- am-InGaZnO$_{4}$, O atom (bonded to 2 In, 1 Ga and 1 Zn; 3.22 Å from the defect) at interstitial H (charge -1; as H on metal; nearest metals Zn at 1.7 Å, In at 2.1 Å, Zn at 2.9 Å, Ga at 3.0 Å and In at 3.2 Å): HSE06 on r²SCAN geometries (remark: such values missed their lab check; a learned potential made the glass; usually not the lowest form at this charge; includes a lasting rearrangement of the glass) ¹⁷O QCC (C_Q) -2.25 MHz